Calculated properties

Formula	Symmetry	Case	Method	Remark	Formation energy [eV]
PtCu6Zn	P4/mmm	neutral Cu vacancy (site 1 of 2), 32-atom cell, from the pure elements	LDA	doubtful: it includes the strain energy of another functional's geometry	1.78